The reaction PH2C(CH3)3(g) → PH2* + C(CH3)3* (dissociative adsorption) at the two atoms of one dimer (bare Si and bare Si) on otherwise Cl-terminated Si(001)-(2×1) (lateral cell area of 2.36 nm²) was studied in r2SCAN+rVV10, where its ZPE(adsorbed state before reaction) − ZPE(separated reactants) equals 0.05 eV and its ΔE_ZPE of the product state, referenced to the separated reactants equals 0.01 eV. Within r2SCAN+rVV10, the reaction Ga-O-H* + Zr(NMe2)4 → Ga-O-Zr(NMe2)3* + HNMe2 (next cycle's ligand exchange; following O-H* + GaMe3 → O-GaMe2* + CH4 and then O-GaMe2* + H2O → O-GaMe(OH)* + CH4 and then O-GaMe(OH)* + H2O → O-Ga(OH)2* + CH4; the grafted Ga is bonded to one O and one OH of the surface) on (101) surface of α-cristobalite SiO2 with 4.9 Q³ silanols per nm² (lateral cell size 1.63 nm²) (remark: includes a rearrangement of the surface; the starting surface has a lower form) is found to have a change in zero-point energy upon adsorption, before any reaction of 0.05 eV.